Calculated properties

AgCd2GaSe4 (space group I-42m), Ge substitutional on Ga (Ge_{Ga}), site fraction 1/5
functional: RS-DDH
calculated widest gap near the Fermi level: 0.630 eV
largest spin moment on one atom: 0.077 μB
experiment: undoped AgCd2GaSe4 (phase not stated): band gap = 1.7 eV (293 K, approximate value)

Rb2ScAgF6 (space group Fm-3m)
functional: r2SCAN0
calculated widest gap near the Fermi level: 6.196 eV
calculated gap between filled and empty levels: 6.196 eV

Ca5VO6 (space group C2/m), S substitutional on O (S_{O}) (site 1 of 2), site fraction 1/24
functional: HISS
remark: not the ground state
calculated widest gap near the Fermi level: 3.753 eV
calculated gap between filled and empty levels: 3.753 eV
net spin moment of the cell: 12 μB
largest spin moment on one atom: 2.514 μB

GaAlBN3 (space group Cc)
functional: optPBE-vdW
calculated widest gap near the Fermi level: 4.032 eV
calculated gap between filled and empty levels: 4.032 eV

tetragonal WO3 (space group P4/ncc), Te substitutional on W (Te_{W}), site fraction 1/8
functional: HSE06
calculated widest gap near the Fermi level: 2.190 eV
calculated gap between filled and empty levels: 2.190 eV
experiment: undoped WO3 (P21/c): band gap = 2.7 eV

rhombohedral KNbO3 (space group R3m), Bi substitutional on Nb (Bi_{Nb}), site fraction 1/7
functional: MS2
calculated widest gap near the Fermi level: 2.125 eV
calculated gap between filled and empty levels: 2.125 eV

Ti4Pt4Ge3Si (space group R3m), Zr substitutional on Ti (Zr_{Ti}) (site 1 of 4), site fraction 1/12
functional: r2SCAN
calculated widest gap near the Fermi level: 1.113 eV
calculated gap between filled and empty levels: 1.113 eV

Mg2Pb4S3Se3 (space group P1), Sb substitutional on S (Sb_{S}) (site 2 of 3), site fraction 1/6
functional: HSE06
calculated widest gap near the Fermi level: 0.585 eV
calculated gap between filled and empty levels: 0.000 eV

LiH3O2 (space group C2/m), neutral vacant H site (Va_{H}) (site 1 of 2), 48 atoms per supercell
functional: HSE06+D3
calculated widest gap near the Fermi level: 3.703 eV
calculated gap between filled and empty levels: 3.162 eV
net spin moment of the cell: 1 μB

Li4CuBr5 (space group R3m), Se substituting for Br (site 3 of 5), 1 in 15
functional: PBEsol
calculated widest gap near the Fermi level: 2.010 eV
calculated gap between filled and empty levels: 0.000 eV

PdSnSe4 (space group C2/m), neutral vacant Se site (Va_{Se}) (next to 1 Pd and 2 Sn), 36 atoms per supercell
functional: HSE06+D3(BJ)
calculated widest gap near the Fermi level: 0.478 eV
calculated gap between filled and empty levels: 0.478 eV

stannite-type Cu2CdGeTe4, Sc substitutional on Cd (Sc_{Cd}), site fraction 1/4
functional: HSE06
calculated widest gap near the Fermi level: 0.252 eV
calculated gap between filled and empty levels: 0.000 eV

In6AlP6As (space group R3m)
functional: HSE12
calculated widest gap near the Fermi level: 1.528 eV
calculated gap between filled and empty levels: 1.528 eV

Na4MoN2O2 (space group P-1)
functional: PBE0
calculated widest gap near the Fermi level: 4.202 eV
calculated gap between filled and empty levels: 4.202 eV

SrCaI4 (space group P2/m), Br substitutional on I (Br_{I}) (next to 1 Ca and 2 Sr), site fraction 1/16
functional: r2SCAN+D3(BJ)
calculated widest gap near the Fermi level: 4.037 eV
calculated gap between filled and empty levels: 4.037 eV

FrRb2Au3Bi2 (space group R-3m)
functional: HSE06
calculated widest gap near the Fermi level: 1.469 eV
calculated gap between filled and empty levels: 1.469 eV